First-principles data

With DFT (PBEsol), we obtain for Sr3In4Al2 (space group C2/m, monoclinic) (remark: without LO-TO splitting) a top zone-centre optical mode of 263 cm^-1.
With MACE-MPA-0 (machine-learned potential), we obtain for TiNbMo2N4 (space group P-6m2, hexagonal) (remark: without LO-TO splitting) a top zone-centre optical mode of 567 cm^-1.
Calculations on Mg4YPt2 (space group P42/mnm, tetragonal) with PET-OMAD-S (machine-learned potential) (remark: without LO-TO splitting) yield a top zone-centre optical mode of 364 cm^-1.
Calculations on Zr2Ti3Si4 (space group P21/c, monoclinic) with MACE-MPA-0 (machine-learned potential) (remark: without LO-TO splitting) yield a top zone-centre optical mode of 426 cm^-1.
Calculations on KCN6O2 (space group P-1, triclinic) with DFT (PBEsol) (remark: without LO-TO splitting) yield a top zone-centre optical mode of 1607 cm^-1.
With PET-OMat-S (machine-learned potential), we obtain for TaW4Mo4 (space group I4/mmm, tetragonal) (remark: without LO-TO splitting) a top zone-centre optical mode of 265 cm^-1.
Calculations on V3WAl2C2 (space group P3m1, trigonal) with PET-OMAD-S (machine-learned potential) (remark: without LO-TO splitting) yield a top zone-centre optical mode of 699 cm^-1.
Calculations on ScRhAs (space group Pnma, orthorhombic) with PET-MAD-S 1.6 (machine-learned potential) (remark: without LO-TO splitting) yield a top zone-centre optical mode of 265 cm^-1.
With MACE-MPA-0 (machine-learned potential), we obtain for Mn2CoZn (space group F-43m, cubic) (remark: without LO-TO splitting) a top zone-centre optical mode of 234 cm^-1.
With DFT (PBEsol), we obtain for Mg3RhCu2 (space group P4/mmm, tetragonal) (remark: without LO-TO splitting) a top zone-centre optical mode of 323 cm^-1.
With DFT (PBEsol), we obtain for Au5Ag6Ga (space group Immm, orthorhombic) (remark: without LO-TO splitting) a top zone-centre optical mode of 163 cm^-1.
Calculations on Ba2PtSi (space group R3m, rhombohedral) with SevenNet-0 (machine-learned potential) (remark: without LO-TO splitting) yield a top zone-centre optical mode of 257 cm^-1.
Calculations on Cs2LaAgI6 (space group P-3m1) with DFT (PBEsol) (remark: without LO-TO splitting) yield a top zone-centre optical mode of 151 cm^-1.
Calculations on MnNiCu2 (space group I4/mmm, tetragonal) with DFT (PBEsol) (remark: without LO-TO splitting) yield a top zone-centre optical mode of 277 cm^-1.
Calculations on NbMoSi (space group P-62m, hexagonal) with DFT (PBEsol) (remark: without LO-TO splitting) yield a top zone-centre optical mode of 466 cm^-1.
With PET-OMat-S (machine-learned potential), we obtain for Fe5Al6 (space group Immm, orthorhombic) (remark: without LO-TO splitting) a top zone-centre optical mode of 413 cm^-1.
Calculations on AgZn2AlSe4 (space group I-42m) with DFT (PBEsol) (remark: without LO-TO splitting) yield a top zone-centre optical mode of 355 cm^-1.
Calculations on Ba4Ag2N (space group P21/m) with PET-OMAD-S (machine-learned potential) (remark: without LO-TO splitting) yield a top zone-centre optical mode of 361 cm^-1.
Calculations on YMnNiGe2 (space group I-4m2) with SevenNet-0 (machine-learned potential) (remark: without LO-TO splitting) yield a top zone-centre optical mode of 239 cm^-1.
With PET-OMat-S (machine-learned potential), we obtain for Ni8Ga2Sb (space group C2/m) (remark: without LO-TO splitting) a top zone-centre optical mode of 257 cm^-1.
With DFT (PBEsol), we obtain for AgInTiS3 (space group Cmcm, orthorhombic) (remark: without LO-TO splitting) a top zone-centre optical mode of 363 cm^-1.
Calculations on V2CSn MAX phase with DFT (PBEsol) (remark: without LO-TO splitting) yield a top zone-centre optical mode of 696 cm^-1.
Calculations on Ta3V2C5 (space group I4/mmm, tetragonal) with DFT (PBEsol) (remark: without LO-TO splitting) yield a top zone-centre optical mode of 772 cm^-1.
With DFT (PBEsol), we obtain for Mg3ZrCu4 (space group R-3m, rhombohedral) (remark: without LO-TO splitting) a top zone-centre optical mode of 277 cm^-1.